Computed values

## NH3OF4 in P1
r²SCAN+rVV10 results
density: 1.96 g/cm3
signed distance to the hull of all other phases (positive above): -10 meV atom⁻¹
cohesive energy (E_coh): 3.32 eV/atom

## calcium tetrafluoroborate in I4/m
r²SCAN+rVV10 results
magnetization M: 0.00 Bohr magnetons per atom

## Ba2RhH4 in I4/mmm
DFT (r2SCAN) results
ρ(300 K) for 8 nm × 8 nm wire from r2SCAN: 35.3 uOhm cm

## KLuZnTe3 in Cmcm
r²SCAN+rVV10 results
calculated band gap: 1.66 eV

## BaScO2F in P4/mmm
HSE06+D3 results
average volume per atom: 14.0 Å³ per atom

## ScTiTaO6 in P4_2nm
DFT (r2SCAN) results
magnetization M: 0.00 Bohr magnetons per atom

## ThNiRhH in P-6m2
DFT (r2SCAN) results
density: 10.81 g/cm3
signed distance to the hull of all other phases (positive above): 150 meV atom⁻¹
cohesive energy (E_coh): 5.07 eV/atom
DOS at EF: 0.64 per eV per atom

## SrPdP in P6_3/mmc
DFT (r2SCAN) results
rms electron velocity at the Fermi level: 6.44 10⁵ m/s
intermediate-to-minimum plasma frequency ratio: 6.8